DFT results

Compound  Symmetry  System  Method  Remark  Ionization potential [eV]
RhBr₃  C2/m  2D sheet, 3L  r2SCAN+D3(BJ)  -  6.33
Tl₂HfSe₃(010) slab  P2₁/m  4.0 Å thick film  HISS  -  6.20
InSe₃  P1  2D sheet, 1-layer-thick film  optB88-vdW  doubtful  5.07
Cs₄RuO₄(010) slab  C2/m  9.9 Å thick film  DFT (PBEsol)  -  2.81